Formula & Symmetry & Case & Theory & Computed smallest direct gap [eV] \\
\hline
CdK₂GeO₄ & I-4, no. 82 & (100) facet, 11.8 Å thick film & DFT (PBEsol) & 2.135 \\
SnPbCa₂O₆ & - & (010) thin film, ca. 12 Å thick, in the ordered crystal's own setting, outermost O sites occupied by Se & hybrid DFT (HSE06) & 1.757 \\